Computed values

1. P on the Si site at the (112)[1-10] symmetric tilt grain boundary in C11b WSi2, area per solute atom of 0.82 nm²: RPBE (remark: not checked against measurements; the solute relaxes over 1 Å off that site) impurity segregation energy at the most favourable site with respect to a substitutional lattice site in bulk WSi2 (negative = exothermic) -0.85 eV